Within r²SCAN on HSE06 geometries, Si on Hf's site next to interstitial O in monoclinic HfO2 (space group P21/c) (charge -1, spin 1/2, about C1 symmetry, nucleus: Hf with 8 O at 2.06 to 2.37 Å, 2.16 Å from the atom with the most spin) (remark: this charge is never the stable one) is found to have a Voronoi atomic spin population ρ of -0.009 electrons.

Interstitial W in diamond cubic Si (space group Fd-3m) (charge +1, spin 1/2, about C3v symmetry, nucleus: Si with 4 Si at 2.35 to 2.36 Å, 4.53 Å from the atom with the most spin, mean of 3 alike) was studied in r²SCAN on HSE06 geometries (remark: sensitive to the k-mesh), where its Voronoi atomic spin population ρ equals 0.004 electrons.

The Ti_Si–Hᵢ pair in beta-Si₃N₄ (space group P6₃/m, No. 176) (charge 0, spin 1/2, about Cs symmetry, nucleus: Si with 4 N at 1.67 to 1.78 Å, 2.81 Å from the atom with the most spin) was studied in HSE06, where its Voronoi atomic spin population ρ equals 0.009 electrons, its s-projected spin magnetization within the atom's PAW sphere equals 0.004 electrons, its p-projected spin magnetization within the atom's PAW sphere equals 0.002 electrons and its atomic d spin population ρd (PAW sphere) equals 0.003 electrons.

Within PBEsol on HSE06 geometries, N on O's site next to interstitial F in bixbyite In2O3 (space group Ia-3) (charge -1, spin 1/2, about C1 symmetry, nucleus: F with 4 In at 2.22 to 2.41 Å and 4 O at 2.44 to 2.53 Å, part of the defect, 4.14 Å from the atom with the most spin) (remark: a lower, rearranged state exists) is found to have a Voronoi atomic spin population ρ of -0.001 electrons.

Cu_Si in α-quartz SiO₂ (charge -1, spin 1, about C2 symmetry, nucleus: Si with 4 O at 1.59 to 1.63 Å, 3.11 Å from the atom with the most spin, mean of 2 alike) was studied in HSE06, where its Voronoi atomic spin population ρ equals 0.008 electrons, its p-projected spin magnetization within the atom's PAW sphere equals 0.003 electrons and its atomic d spin population ρd (PAW sphere) equals 0.005 electrons.

Within r²SCAN on HSE06 geometries, Cr on Si's site in 4H-SiC (space group P63mc) (4H polytype, charge -2, spin 2, on the quasi-cubic site of Si, about C3v symmetry, nucleus: Cr with 4 C at 2.05 to 2.07 Å, part of the defect and with the most spin) is found to have a Voronoi atomic spin population ρ of 3.236 electrons.

V_Hf in ZrHfO₄ (space group Pc, No. 7) (polar orthorhombic phase, Hf and Zr in alternate (001) planes, charge -1, spin 1/2, about C1 symmetry, nucleus: Hf with 7 O at 2.08 to 2.29 Å, 2.98 Å from the atom with the most spin) was studied in r²SCAN on HSE06 geometries (remark: the state is in doubt), where its Voronoi atomic spin population ρ equals 0.008 electrons.

Within r²SCAN on HSE06 geometries, V_O in HfSiO₄ (space group I4₁/amd, No. 141) (charge -3, spin 1/2, about Cs symmetry, nucleus: Hf with 7 O at 2.09 to 2.38 Å and 1 Hf at 3.06 Å, 3.06 Å from the atom with the most spin) (remark: the state is in doubt) is found to have a Voronoi atomic spin population ρ of 0.077 electrons.

V_Si in zinc-blende SiGe (space group F-43m, No. 216) (an ordered alloy, charge +1, spin 1/2, about C3v symmetry, nucleus: Si with 4 Ge at 2.40 to 2.41 Å, 2.41 Å from the atom with the most spin, mean of 3 alike) was studied in DD-PBE0 on HSE06 geometries (remark: sensitive to the k-mesh), where its Voronoi atomic spin population ρ equals 0.043 electrons.

V_O in hexagonal La₂O₃ (charge -2, spin 1, on the O site with 4 La at a mean 2.39 Å, about C3v symmetry, nucleus: La with 7 O at 2.36 to 2.78 Å, 5.43 Å from the atom with the most spin, mean of 3 alike) was studied in HSE06, where its Voronoi atomic spin population ρ equals 0.031 electrons, its p-projected spin magnetization within the atom's PAW sphere equals 0.001 electrons, its atomic d spin population ρd (PAW sphere) equals 0.013 electrons and its f-projected spin magnetization within the atom's PAW sphere equals 0.003 electrons.

Within r²SCAN on HSE06 geometries, Hf on Al's site in alpha-Al2O3 (space group R-3c) (charge 0, spin 1/2, about C3 symmetry, nucleus: Hf with 6 O at 2.02 to 2.17 Å, part of the defect and with the most spin) is found to have a Voronoi atomic spin population ρ of 0.606 electrons.

Si_N in wurtzite AlN (space group P6₃mc, No. 186) (charge 0, spin 1/2, about C1 symmetry, nucleus: Al with 4 N at 1.87 to 1.90 Å, 4.84 Å from the atom with the most spin, mean of 2 alike) was studied in PBEsol on HSE06 geometries, where its Voronoi atomic spin population ρ equals 0.007 electrons.